Computed values

At the r2SCAN ΔSCF level, a Zn atom (neighbours O at 1.89, 2.16, 2.19 and 2.29 Å; H at 1.63 Å; nearest metal In at 2.92 Å; 1.63 Å from the defect) at interstitial H (charge -1; as H on metal; nearest metals Zn at 1.6 Å, In at 2.0 Å, Zn at 3.2 Å, Zn at 3.3 Å and In at 3.7 Å) in reduced-density amorphous InGaZnO4 (ρ = 5.53 g cm⁻³) (remark: not checked against measurements; a learned potential made the glass; usually not the lowest form at this charge; without the cell's charged background, about 0.2 eV higher per unit of positive charge) shows a ΔE_B(Zn 2p) with respect to the pristine-film Zn average of -0.04 eV.